With r²SCAN+rVV10, we obtain for Al substituting for Si at the coincidence interface of C54 TiSi2(001) with two sheets of graphene (most stable site, one solute atom per 0.59 nm², matched at 1:4 surface cells, rotated by 0.1°, graphene strained by -2.8% and -3.4%, with a the shortest axis and c the longest) (remark: an idealized interface, with no sites tried inside the graphene) a closest Al-Si separation at the solute atom of 2.50 Å, a closest Al-Ti separation at the solute atom of 2.73 Å, a Bader charge of the aluminum solute of 1.17 e and a Voronoi polyhedral volume of the Al solute atom of 18.4 Å^3.